{"compound": "[Hg(H2O)6]²⁺ complex in water", "system": "singlet with an octahedral ligand arrangement", "method": "B3LYP-D4/C-PCM with no outer waters", "shortest Hg–O(water) distance [angstrom]": 2.402, "largest Hg–Ow bond distance [angstrom]": 2.415}